Calculated properties

tetragonal Ir2ZnSi [P4/mmm] by HSE06 => average volume per atom 13.3 Å³/atom
triclinic As4S3O [P1] by rVV10 => polycrystalline shear modulus in the Voigt-Reuss-Hill approximation 12.14 GPa, E_Hill 31.31 GPa, highest Γ-point phonon frequency of the simulation cell 468.9 1/cm, ν_VRH 0.290
cubic LiTiPtTl [F-43m] by PBEsol => electron effective mass 3.29 m_0
orthorhombic V8NiPd [Cmmm] by PET-OMat-S (machine-learned potential) => polycrystalline shear modulus in the Voigt-Reuss-Hill approximation 42.30 GPa, E_Hill 117.6 GPa, highest Γ-point phonon frequency of the simulation cell 292.4 1/cm, ν_VRH 0.390, polycrystalline P-wave velocity 5.755 km s⁻¹, polycrystalline transverse sound velocity 2.445 km s⁻¹
tetragonal CuHg2InSe4 [I-42m] by PET-OMat-S (machine-learned potential) => lowest q = 0 optical phonon frequency ν_opt (minus sign if imaginary) 28.31 1/cm
rhombohedral LuNaSSe [R-3m] by r2SCAN+D4 => hole effective mass (harmonic mean over directions) 1.203 m_0
CaRhZn5 [P4/mmm] by PBEsol => lowest q = 0 optical phonon frequency ν_opt (minus sign if imaginary) -36.24 1/cm
BaTa2As2O11 [R-3m] by DD-PBE0 => calculated energy gap 5.50 eV